Magnéli phase Ti6O11, P incorporated on the O sublattice (site 1 of 11), 1 in 22 | OFR2 (remark: doubtful: it includes the strain energy of another functional's geometry) | substitution energy 6.31 eV